compound  space group  case  method  result
Mo2InC  No. 160  -  r2SCAN meta-GGA  resistivity times mean free path, ρλ (in the basal plane) 9.143 10⁻¹⁶ Ω m²; resistivity times mean free path, ρλ (along c) 23.45 10⁻¹⁶ Ω m²
IrCu  I41/amd  on the lattice of IrRh  r2SCAN meta-GGA  resistivity times mean free path, ρλ (in the basal plane) 9.329 10⁻¹⁶ Ω m²; resistivity times mean free path, ρλ (along c) 10.86 10⁻¹⁶ Ω m²
MgYLu2O  P4/mmm  -  DFT (PBEsol)  resistivity times mean free path, ρλ (in the basal plane) 21.52 10⁻¹⁶ Ω m²; resistivity times mean free path, ρλ (along c) 20.08 10⁻¹⁶ Ω m²; Poisson's ratio (Hill average) 0.222; longitudinal speed of sound in a polycrystal 4.425 km/s; transverse speed of sound in a polycrystal 2.645 km/s; elastic Debye temperature 317.5 K
AuO  No. 131  -  r2SCAN meta-GGA  resistivity times mean free path, ρλ (in the basal plane) 19.68 10⁻¹⁶ Ω m²; resistivity times mean free path, ρλ (along c) 17.06 10⁻¹⁶ Ω m²
HfTi2  No. 191  -  r2SCAN meta-GGA  resistivity times mean free path, ρλ (in the basal plane) 17.09 10⁻¹⁶ Ω m²; resistivity times mean free path, ρλ (along c) 23.38 10⁻¹⁶ Ω m²
SrCuSb  No. 187  keeping the SrPtSb lattice  r2SCAN meta-GGA  resistivity times mean free path, ρλ (in the basal plane) 86.72 10⁻¹⁶ Ω m²; resistivity times mean free path, ρλ (along c) 112.7 10⁻¹⁶ Ω m²
BaIrNiAu  No. 160  keeping the BaIrNiCu lattice  DFT (PBEsol)  resistivity times mean free path, ρλ (in the basal plane) 17.02 10⁻¹⁶ Ω m²; resistivity times mean free path, ρλ (along c) 65.16 10⁻¹⁶ Ω m²
W2RuAl  No. 139  -  DFT (PBEsol)  resistivity times mean free path, ρλ (in the basal plane) 7.574 10⁻¹⁶ Ω m²; resistivity times mean free path, ρλ (along c) 12.60 10⁻¹⁶ Ω m²
palladium(II) selenide  No. 131  at p = 1.5 GPa  DFT (PBEsol)  resistivity times mean free path, ρλ (in the basal plane) 82.04 10⁻¹⁶ Ω m²; resistivity times mean free path, ρλ (along c) 41.19 10⁻¹⁶ Ω m²
SrMg2InGe  No. 107  -  DFT (PBEsol)  resistivity times mean free path, ρλ (in the basal plane) 18.59 10⁻¹⁶ Ω m²; resistivity times mean free path, ρλ (along c) 42.32 10⁻¹⁶ Ω m²; Poisson's ratio (Hill average) 0.211; longitudinal speed of sound in a polycrystal 4.467 km/s; transverse speed of sound in a polycrystal 2.704 km/s; elastic Debye temperature 304.2 K
rocksalt lanthanum monoxide  -  under biaxial strain of +3% in the (001) plane, other dimensions fixed  r2SCAN meta-GGA  resistivity times mean free path, ρλ (in the basal plane) 9.215 10⁻¹⁶ Ω m²; resistivity times mean free path, ρλ (along c) 8.861 10⁻¹⁶ Ω m²; energy relative to the unstrained cell 28.36 meV/atom; mean in-plane stress, positive in tension 8.132 GPa
ScHfZnGa  No. 99  -  DFT (PBEsol)  resistivity times mean free path, ρλ (in the basal plane) 43.51 10⁻¹⁶ Ω m²; resistivity times mean free path, ρλ (along c) 39.73 10⁻¹⁶ Ω m²; Poisson's ratio (Hill average) 0.320; longitudinal speed of sound in a polycrystal 4.364 km/s; transverse speed of sound in a polycrystal 2.244 km/s; elastic Debye temperature 287.5 K